| Crystal | Case | Theory | Remark | Energy to detach one atom as an isolated adatom [eV] |
|---|---|---|---|---|
| 3-atom Ta cluster on clean beta-phase Si3N4(0001) | lowest-energy isomer identified, without surface reaction | rev-vdW-DF2 | the same calculation in r2SCAN+rVV10 missed its lab check; an atom lies within the surface; the intact adatom is only metastable; rests on an intact structure that is metastable against reacting with the surface; the surface is metastable, as it has a lower form | -0.59 |
| Ru_6 cluster on the clean m-WO3(001) surface | lowest-energy isomer identified, without surface reaction | rev-vdW-DF2 | the same calculation in r2SCAN+rVV10 missed its lab check; an atom lies within the surface | 2.32 |